Computed values

Mn2RhB2 (Cmmm), applied [010]–[001] shear of +4.5% by PBEsol+DMFT => largest lasting moment of a d shell in the paramagnet 2.354 μB, largest instantaneous moment of a d shell 2.875 μB
Co2RuSn (Fm-3m) by PBEsol+DMFT => largest lasting moment of a d shell in the paramagnet 0.980 μB, largest instantaneous moment of a d shell 1.650 μB, mass enhancement of the quasiparticles 2.699
MoCo2 (Cmcm), at 20 GPa by PBEsol+DMFT => largest lasting moment of a d shell in the paramagnet 0.221 μB, largest instantaneous moment of a d shell 1.743 μB, mass enhancement of the quasiparticles 1.425
FeRh5 (P2/m) by PBEsol+DMFT => largest lasting moment of a d shell in the paramagnet 2.419 μB, largest instantaneous moment of a d shell 2.764 μB
RuIr3 (I4/mmm) by PBEsol+DMFT => largest lasting moment of a d shell in the paramagnet 0.108 μB, largest instantaneous moment of a d shell 1.564 μB, mass enhancement of the quasiparticles 1.059
inverse Heusler Mn2FeGa (F-43m), (001) biaxial strain, ε = -2% by PBEsol+DMFT => largest lasting moment of a d shell in the paramagnet 2.882 μB, largest instantaneous moment of a d shell 3.211 μB
Ca2LaNi (P4mm) by PBEsol+DMFT => largest lasting moment of a d shell in the paramagnet 0.059 μB, largest instantaneous moment of a d shell 0.977 μB, mass enhancement of the quasiparticles 1.078
NbPt (Amm2) by PBEsol+DMFT => largest lasting moment of a d shell in the paramagnet 0.162 μB, largest instantaneous moment of a d shell 1.752 μB, mass enhancement of the quasiparticles 1.115
Hf2ZrTa3Cr6 (Cmmm) by PBEsol+DMFT => largest lasting moment of a d shell in the paramagnet 0.926 μB, largest instantaneous moment of a d shell 2.177 μB, mass enhancement of the quasiparticles 1.735
Mn3HgTe4 (P1), -3% uniaxial strain along [010] by PBEsol+DMFT => largest lasting moment of a d shell in the paramagnet 4.804 μB, largest instantaneous moment of a d shell 4.824 μB
La2NiZnC (P4/mmm) by PBEsol+DMFT => largest lasting moment of a d shell in the paramagnet 0.079 μB, largest instantaneous moment of a d shell 1.103 μB, mass enhancement of the quasiparticles 1.086
WRh2Cu (Fmmm) by PBEsol+DMFT => largest lasting moment of a d shell in the paramagnet 0.039 μB, largest instantaneous moment of a d shell 1.245 μB, mass enhancement of the quasiparticles 1.060